Crystal	Space group	System	Functional	Remark	Result	measured
MnFeO₂	No. 122	-	r2SCAN+U	the magnetic order is undecided	net magnetic moment μ 0.25 Bohr magnetons per atom	-
LiAgCdSnSe₄	No. 82	-	r2SCAN meta-GGA	-	atomic volume 27.4 Å³ per atom	-
Ag₃Cr₇O₁₂	No. 193	-	r2SCAN+U	the magnetic order is undecided	maximum atomic magnetic moment μ_max 2.44 μB; μ_0M_s 0.00 T; energy change from FM to the most stable non-FM ordering -50 meV per magnetic atom	-
ThAsH	No. 187	-	r2SCAN meta-GGA	-	atomic volume 19.0 Å³ per atom	-
cubic ZnS	-	temperature: 300	Boltzmann equation in PET-MAD, on a structure that the potential relaxed and DFT didn't	-	mean LTC at 300 K (phonon Boltzmann equation, machine-learned force field) 44.71 W/mK; MLIP-BTE lattice thermal conductivity κL in the best-conducting direction at 300 K 44.71 W/mK; smallest eigenvalue of κ_lat (ML potential, phonon BTE, T = 300 K) 44.71 W/mK; κL anisotropy (max/min) at 300 K from the phonon BTE with an ML potential 1.00; mean phonon thermal conductivity κph at 300 K for isotopically pure material (Boltzmann transport, machine-learned force field) 51.32 W/mK; average phonon linewidth-to-frequency ratio at 300 K from the Boltzmann transport equation with a machine-learned interatomic potential 1.84 %	thermal conductivity = 27 W/(m K) (cubic, single crystal, undoped)
Sc₂ZrNb₂Sn₂H₈	No. 123	-	r2SCAN meta-GGA	-	crystallographic density Dx 5.77 g/cm³; decomposition energy (negative if stable) 55 meV/atom; cohesive energy Ec 3.91 eV per atom; DOS at the Fermi level 0.27 per eV per atom	-
cubic SrVO₃	No. 221	-	r2SCAN, for the best-conducting or the mean polarisation	-	ħω_p of the lowest plasmon (most conductive polarisation or polarisation average) 1.36 eV	-
PtAlSi	No. 216	-	r2SCAN meta-GGA	-	minimum ħω_p over polarizations 7.27 eV; second-largest principal plasma energy ħω_p as a fraction of the largest 1; solar absorptance αs (flat surface) 31 %; visible light transmission (VLT) at 10 nm film thickness 75 %; negative of the ratio of the real to the imaginary part of the permittivity at 800 nm 4.47; optical reflectivity at a wavelength of 800 nm 90 %	-
CaZn₂Ti₂Ta₂O₁₂	No. 148	-	HSE06 hybrid DFT	-	formation enthalpy -2.79 eV per atom	-
BaSe₂	No. 20	-	r2SCAN+rVV10	-	shear elastic modulus 13 GPa; Young's modulus 35 GPa	-
La₃Ni₂O₇	No. 63	element: O	a learned potential, harmonic, on a structure that the potential relaxed and DFT didn't	-	lowest Γ-point optical phonon frequency from a machine-learned potential (negative if imaginary) -152 1/cm; highest Γ-point phonon frequency without LO-TO splitting (machine-learning potential) 660 1/cm; lowest cell-doubling zone-boundary phonon frequency (MLIP, imaginary modes shown as negative) -147 1/cm; largest imaginary phonon frequency from a machine-learning potential (given as negative, 0 if none) -152 1/cm; maximum phonon frequency (machine-learning potential) 662 1/cm	-
CuAu₃Ga₂Al₂Te₈	No. 3	-	Boltzmann equation in r2SCAN+rVV10	relaxed again to an a axis 11% shorter than its try's	off-diagonal fraction κOD/κL at 300 K (BTE, r2SCAN) 14.31 %; r2SCAN Boltzmann-transport lattice thermal conductivity anisotropy (highest/lowest direction) at 300 K 3.36; lowest directional κL at 300 K (r2SCAN, phonon BTE) 0.27 W/mK; mean ratio of phonon line width to phonon frequency at 300 K (DFT-BTE, r2SCAN) 7.02 %; average lattice thermal conductivity at 300 K from the Boltzmann transport equation with r2SCAN 0.67 W/mK	-
MgGe3Te4	Cm	temperature: 600, bands: hse06, carriers: holes, doping: 19	strained cells' stresses (r2SCAN+rVV10)	-	longitudinal elastic stiffness given to AMSET 78 GPa	-
Li₃AlAs₂	No. 122	-	r2SCAN meta-GGA	-	crystallographic density Dx 3.09 g/cm³; cohesive energy Ec 3.16 eV per atom	Li3AlAs2 (orthorhombic CaF2 superstructure, Ibca): density = 2.99 g/cm³ (pycnometry)
Zn2AuInSn2Te8	P222	-	r2SCAN+rVV10	-	calculated VBM–CBM gap 0.14 eV	-
Ti3Ni20P6	Fm-3m	-	r2SCAN meta-GGA	-	net magnetic moment μ 0.00 Bohr magnetons per atom	-